DFT results

Crystal  Space group  Theory  Unit-cell parameter a [angstrom]  Length of lattice vector c [angstrom]
Zr2Hf2C3  R3m  GGA-PBEsol  3.288  31.97